Computed values

r2SCAN+rVV10 gives C₂₈H₁₈N₄O₂ (space group P1̄) an electron density of states mass of 3.5 m_e, an effective density of conduction states at 300 K of 1.7e+20 per cm³, a distance to the next conduction band of 1.09 eV, a hole mass of 5.6 m_e, a hole density of states mass of 5.4 m_e and an effective density of valence states at 300 K of 3.1e+20 per cm³.

DFT-r2SCAN gives Rb₂GdDyO₄ (space group P3̄m1) an electron density of states mass of 1.5 m_e, an effective density of conduction states at 300 K of 4.6e+19 per cm³, a distance to the next conduction band of its spin of 0.06 eV, a hole mass of 4.1 m_e, a hole density of states mass of 6.9 m_e and an effective density of valence states at 300 K of 4.6e+20 per cm³.

r2SCAN+rVV10 gives C₁₂H₈CdN₈ (space group C2/c) an electron density of states mass of 11 m_e, an effective density of conduction states at 300 K of 9.5e+20 per cm³, a distance to the next conduction band of 0.06 eV, a hole mass of 6.7 m_e, a hole density of states mass of 7.5 m_e and an effective density of valence states at 300 K of 5.2e+20 per cm³.

r2SCAN+U gives RaFeO₃ (space group R3m) an electron density of states mass of 7.9 m_e, an effective density of conduction states at 300 K of 5.6e+20 per cm³, a distance to the next conduction band of its spin of 0.50 eV, a hole mass of 19 m_e, a hole density of states mass of 21 m_e and an effective density of valence states at 300 K of 2.4e+21 per cm³.

DFT-r2SCAN gives LuFeH₅ (space group Cmcm) an electron density of states mass of 5.1 m_e, an effective density of conduction states at 300 K of 2.9e+20 per cm³, a distance to the next conduction band of 0.16 eV, a hole mass of 8.6 m_e, a hole density of states mass of 19 m_e and an effective density of valence states at 300 K of 2.1e+21 per cm³.

DFT-r2SCAN predicts that Tb₃ONSe₂ (space group C2/m) has an electron density of states mass of 1.8 m_e, an effective density of conduction states at 300 K of 5.9e+19 per cm³, a distance to the next conduction band of 0.06 eV, a hole mass of 1.2 m_e, a hole density of states mass of 2.0 m_e and an effective density of valence states at 300 K of 7e+19 per cm³.

r2SCAN+rVV10 gives PbCl₆F₂ (space group P1̄) an electron density of states mass of 2.1 m_e, an effective density of conduction states at 300 K of 7.8e+19 per cm³, a distance to the next conduction band of 2.18 eV, a hole mass of 1.6 m_e, a hole density of states mass of 5.5 m_e and an effective density of valence states at 300 K of 3.2e+20 per cm³.

DFT-r2SCAN gives Cs₂Na₃TlO₄ (space group P2₁/c) an electron density of states mass of 0.43 m_e, an effective density of conduction states at 300 K of 7e+18 per cm³, a distance to the next conduction band of 0.77 eV, a hole mass of 5.1 m_e, a hole density of states mass of 9.5 m_e and an effective density of valence states at 300 K of 7.3e+20 per cm³.

DFT-r2SCAN predicts that sillimanite (Al₂SiO₅) has an electron density of states mass of 0.43 m_e, an effective density of conduction states at 300 K of 7.1e+18 per cm³, a distance to the next conduction band of 2.35 eV, a hole mass of 3.5 m_e, a hole density of states mass of 7.5 m_e and an effective density of valence states at 300 K of 5.2e+20 per cm³.

DFT-r2SCAN gives CsHgF₄ (space group C2/c) an electron density of states mass of 13 m_e, an effective density of conduction states at 300 K of 1.2e+21 per cm³, a distance to the next conduction band of its spin of 0.00 eV, a hole mass of 7.0 m_e, a hole density of states mass of 12 m_e and an effective density of valence states at 300 K of 1.1e+21 per cm³.

r2SCAN+U predicts that NiAl₂O₄ (space group Cm) has an electron density of states mass of 5.9 m_e, an effective density of conduction states at 300 K of 3.6e+20 per cm³, a distance to the next conduction band of its spin of 0.06 eV, a hole mass of 27 m_e, a hole density of states mass of 8.6 m_e and an effective density of valence states at 300 K of 6.4e+20 per cm³.

r2SCAN+rVV10 gives C₃H₁₂BN (space group R3m) an electron density of states mass of 1.8 m_e, an effective density of conduction states at 300 K of 5.9e+19 per cm³, a distance to the next conduction band of 1.18 eV, a hole mass of 5.1 m_e, a hole density of states mass of 16 m_e and an effective density of valence states at 300 K of 1.6e+21 per cm³.

DFT-r2SCAN predicts that GeSi (space group P2₁) has an electron density of states mass of 0.49 m_e, an effective density of conduction states at 300 K of 8.7e+18 per cm³, a distance to the next conduction band of 0.00 eV, a hole mass of 0.28 m_e, a hole density of states mass of 0.70 m_e and an effective density of valence states at 300 K of 1.5e+19 per cm³.

DFT-r2SCAN gives TlF₃ (space group Im3̄) an electron density of states mass of 0.47 m_e, an effective density of conduction states at 300 K of 8.2e+18 per cm³, a distance to the next conduction band of 3.61 eV, a hole mass of 1.4 m_e, a hole density of states mass of 6.6 m_e and an effective density of valence states at 300 K of 4.2e+20 per cm³.

DFT-r2SCAN gives Rb₂TlSbO₄ (space group I4̄) an electron density of states mass of 5.0 m_e, an effective density of conduction states at 300 K of 2.8e+20 per cm³, a distance to the next conduction band of 0.59 eV, a hole mass of 4.3 m_e, a hole density of states mass of 3.5 m_e and an effective density of valence states at 300 K of 1.7e+20 per cm³.

DFT-r2SCAN gives RbScSiO₄ (space group P2₁/m) an electron density of states mass of 2.5 m_e, an effective density of conduction states at 300 K of 1e+20 per cm³, a distance to the next conduction band of 0.22 eV, a hole mass of 3.4 m_e, a hole density of states mass of 9.4 m_e and an effective density of valence states at 300 K of 7.3e+20 per cm³.